First-principles data

compound  system  theory  remark  lowest unoccupied level of the slab (after the step, with any gaseous product gone, relative to vacuum) [eV]
low quartz SiO₂(101̄0) with 7.6 vicinal silanols per square nanometre  etch step (*O)3Si(OH) + HF(g) + H2O(g) → (*O)2SiF(OH) + *OH + H2O(g) (HF breaking the Si-O back bond, with H2O as the proton's relay), 1.31 nm² surface cell  HSE06-D3(BJ)//r2SCAN+rVV10  -  -1.87
hydrogen-passivated Si(100)-2×1 surface with one H bonded to each dimer Si atom  reaction Si-H* + Si(OEt)4 → Si-OEt* + SiH(OEt)3 (ligand's swap with surface hydrogen), 1.18 nm² supercell  HSE06-D3(BJ)//r2SCAN+rVV10  its k-points omit Γ, so the gap may be too wide  -3.14